Calculated properties

compound & system & functional & remark & result \\
\hline
a-InGaZnO$_{4}$ obtained at a quenching rate of 3 K ps⁻¹ & O atom (bonded to 1 In and 2 Ga at 1.79 to 2.23 Å), pristine, quenched model 5 & HSE06 on r²SCAN geometries & such values missed their lab check; a learned potential made the glass & C_Q (e²qQ/h) of ¹⁷O 5.67 MHz \\
OH-terminated amorphous SiO$_{2}$ (4.1 OH nm⁻²) & Si atom (in SiH3; bonded to 3 H, and to O of the surface) of the adsorbed product of the step O-H* + Si2H6 → O-SiH3* + SiH4, coverage 0.69 × 10¹⁴ cm⁻² & PBEsol ΔSCF on r²SCAN+rVV10 geometries & its lab check passed, but had no case like this; one small patch, and a learned potential made the glass; the surface is metastable, as it has a lower form; the product may have lower forms & Si 2p3/2 core-level binding energy (CLBE, from the surface's pre-adsorption vacuum level, aligned to one measured peak) 107.26 eV; ΔBE(Si 2p3/2) vs. the substrate peak -1.33 eV \\